| crystal | symmetry | functional | result |
|---|---|---|---|
| PuBr2 | P-3m1 | hybrid DFT (HSE06) | calculated electronic band gap 0.00 eV |
| EuRuSn$_3$ | No. 223 | DFT (r2SCAN) | net spin moment 1.34 Bohr magnetons per atom |
| Mg$_9$ZnIn$_2$ | No. 123 | DFT (r2SCAN) | λ at the reflectance dip 530 nm; reflectance at the local minimum of the reflection spectrum 81 % |
| beta-HfNCl | - | r²SCAN+rVV10 shifted to the HSE06 gap | long-wavelength index of refraction 2.25; ion-clamped dielectric constant 5.05; refractive index at 589 nm 2.31; birefringence in the long-wavelength limit 0.084; Δn(589 nm) 0.097; Abbe number (ν$_d$) 28 |
| Cs$_5$AgSb$_2$ | No. 166 | hybrid DFT (HSE06) | calculated smallest valence-to-conduction band separation at the same k-point 1.90 eV; calculated band gap including spin-orbit coupling 1.48 eV; calculated minimum vertical band gap in the presence of SOC 1.85 eV |
| Y2Rh5ZnB2 | No. 127 | DFT (r2SCAN) | D(E$_F$) 0.41 per eV per atom |
| Ca$_5$Mg$_2$ | No. 166 | DFT (r2SCAN) | interband contribution to ε$_2$ at 3 eV 3.2; interband contribution to ε$_2$ at 5 eV 2.8 |
| Cs2K3NaCl6 | C2/m | r²SCAN+rVV10 | calculated smallest valence-to-conduction band separation at the same k-point 5.46 eV |